the reaction Hf(CH3)Cp2* → HfCp2* + CH3* on Si-terminated HfSi(210) (axes b < c < a) was studied in rev-vdW-DF2 (remark: this method puts whole depositions too far uphill), where its ΔE of reaction with adsorbates at infinite separation equals 0.72 eV.
cyclo[CH2CH2CH2CHCH2CH2CHCH]* → cod* + H* on Rh(100) (cod: 1,5-cyclooctadiene) was studied in rev-vdW-DF2 (remark: this method missed its lab check), where its energy barrier for the surface reaction from the adsorbed initial state equals 0.44 eV.
Within DD-r²SCAN, the Mg-F pair (Mg_Si–F_i) in 4H-carborundum (charge-state-specific ground-state geometry) (remark: the spin is unsure; not checked against measurements) is found to have a (0/+1) thermodynamic transition level above the valence band edge of 0.69 eV, a pressure coefficient of the (+1/0) transition level relative to the valence band maximum of 2 meV/GPa and a pressure coefficient of the (+1/0) transition level relative to the conduction band, as depth below the CBM of 1 meV/GPa.
Within LAK on r²SCAN geometries, an In atom (neighbours O at 2.14, 2.16, 2.20, 2.23 and 2.25 Å; H at 1.90 Å; nearest metal Zn at 3.00 Å; 1.9 Å from the defect) at an O vacancy holding one H (charge +1; as H on metal; the missing O was bonded to 2 In and 2 Zn; nearest metals Zn at 1.9 Å, In at 2.0 Å, Zn at 2.3 Å, In at 2.4 Å and Zn at 3.3 Å) in amorphous In-Zn oxide (In:Zn = 1:2) (remark: such values missed their lab check, which had only other elements; a learned potential made the glass) is found to have a quadrupole coupling constant C_Q of ¹¹⁵In of -69 MHz and a η (EFG) of 0.64.
A free-standing 0.82 nm diameter [0001] nanowire of Pd2Al3 (P-3m1) (17 atoms per repeat, as Al10Pd7, 300 K, current along the wire) was studied in RPBE on rescaled r²SCAN geometries (remark: not checked against measurements), where its ballistic conductance Gb equals 4.68 G₀, its ballistic conductance per unit cross-sectional area equals 0.673 ×10¹⁵ S/m², its conductance per unit cross section relative to bulk in the ballistic limit equals 1.48 and its ratio of electrical conductivity to that of the bulk for a common constant relaxation time equals 0.969.
cyclo[CH(SiI3)CHCHCHCH] adsorbed on Si/Ti-terminated Ti5Si3(0001) was studied in r²SCAN+rVV10//rev-vdW-DF2 (remark: the same calculation in rev-vdW-DF2 missed its lab check on binding energies; run without spin, with rev-vdW-DF2's change with spin added; the program warned about an electronic state; some starts fell apart, so it may be short-lived), where its harmonic free energy of adsorption at 10 Pa and 200 °C equals -1.06 eV, its harmonic free energy of adsorption at 10 Pa and 300 °C equals -0.74 eV and its harmonic free energy of adsorption at 10 Pa and 400 °C equals -0.43 eV.
Within one-shot HSE06 on r²SCAN+rVV10 orbitals and geometries, a slab model of the tetragonal Hf0.5Zr0.5O2 (100) surface (P42/nmc, free-standing, 8 cation layers) (indexed using lattice parameters 3.6, 3.6 and 5.2 Å, alternating planes of hafnium and zirconium, uptake of 1 HCl per 37 Å² cell on each face) (remark: not checked against measurements; the bare film is only metastable) is found to have an average adsorption energy E_ads per HCl molecule, referenced to the clean slab (negative if favourable) of -2.580 eV.
Within PBE0-D3(BJ)//ωB97X-D3(BJ), the homogeneous gas-phase protolytic reaction between SnH2Cl2 and H2 producing SnH3Cl and HCl (remark: the same calculation in ωB97M-V missed its lab check on activation energies) is found to have an enthalpy of the singlet transition state relative to the separated reactants at 298 K of 157.5 kJ/mol.
Within transition-state theory on HSE06-D3(BJ)//r²SCAN+rVV10, the reaction AsH3(g) + CH3* → AsH2* + CH4(g) (exchange with a surface group; the molecule's H atom bonds to the surface group's C atom, and the rest of the molecule stays on the surface) at a surface Ga atom on otherwise clean GaSb(110) (a neighbouring Sb bears H, 1.58 nm² cell) (remark: not checked against measurements) is found to have a log10 r (r in s⁻¹ per free site), from the gas phase at 1 Torr and 400 °C of -0.3, a log10 r (r in s⁻¹ per free site), from the gas phase at 1 Torr and 550 °C of 0.1, a log10 r (r in s⁻¹ per free site), from the gas phase at 1 Torr and 700 °C of 0.4, a lg(k/s⁻¹), adsorbed state → TS, at 400 °C of 3.6, a lg(k/s⁻¹), adsorbed state → TS, at 550 °C of 5.1 and a lg(k/s⁻¹), adsorbed state → TS, at 700 °C of 6.1.
A C atom (bonded to H, 2 C and Ru; one of 5 alike) of intact adsorbed RuCp2 on clean Ru(0001) (surface coverage 0.99 nm⁻²) was studied in r²SCAN on r²SCAN+rVV10 geometries (remark: partly dissociated, with a bond stretched by over 18%), where its ground-state Bader charge of C equals -0.13 e and its highest minus lowest initial-state C 1s core-level shift (CLS) among like atoms equals 0.09 eV.
Within DFT-LDA, vacancy-compensated K-doped HfO2 (monoclinic, P21/c) with 6.25% K on cation sites and 4.69% vacancies on O sites (zero stress, one Hf30K2O61 special quasirandom structure (SQS)) (remark: not checked against measurements) is found to have a one third of the trace of the optical dielectric tensor of 4.81.
the reaction AlH(CH3)2* → Al(CH3)2* + H* on Al/Rh-terminated RhAl(110) precovered with 15.8 Rh per nm² (1.01 nm² cell) was studied in optB88-vdW//rev-vdW-DF2 (remark: the same calculation in rev-vdW-DF2 missed its lab check on clean surfaces' barriers; an adsorbed state may be short-lived; the top lies below the separated reactants or products), where its ETS − E(separately adsorbed products) equals -0.10 eV.
Within DFT (r2SCAN), the recoil ejection of SiBr from the surface of Si(111), with one H on each top Si atom, then modified (H replaced by Br: 2.6 per nm²) (kick along the outward normal to the group SiBr as a whole, which has 3 Si-Si bonds to the surface and whose Si lies 2.25 Å below the highest atom, 1.15 nm² cell at 0 K) is found to have a mean length of the Si-Si bonds anchoring it to the surface, before the kick of 2.35 Å, a pre-kick Si-Br bond length in the group of 2.25 Å and a Σq_Bader of the group before the kick of -0.11 e.
An O atom (bonded to 1 In and 3 Ga; 2.91 Å from the defect) at an O vacancy holding one H (charge +1; as H on metal; the missing O was bonded to 3 In and 1 Ga; nearest metals Ga at 1.9 Å, In at 2.1 Å, In at 2.3 Å, In at 2.7 Å and In at 3.6 Å) in amorphous ternary oxide containing indium and gallium in a mole ratio of 1 to 2 was studied in DFT (r2SCAN) (remark: not checked against measurements; a learned potential made the glass; without the cell's charged background, about 0.2 eV higher per unit of positive charge; with the core hole its sign may differ), where its O 1s BE shift (initial state only) vs. mean O BE of the defect-free film equals 0.10 eV and its O 1s BE shift (initial state only, same atom, defective minus pristine) equals 0.04 eV.
The reaction La* + PEt3(g) → La(PEt3)* at a top La atom (originally bonded to 9 F) on LaF3 surface with (0001) orientation (surface area of 1.33 nm² per cell) was studied in r²SCAN+rVV10 (remark: not checked against measurements), where its ΔE_uptake of the ligand equals -1.11 eV.
the reaction SiH2(CH3)2* → SiH(CH3)2* + H* on W(110) was studied in RPBE//rev-vdW-DF2 (remark: not checked against measurements), where its ΔE of reaction with adsorbates at infinite separation equals -0.25 eV.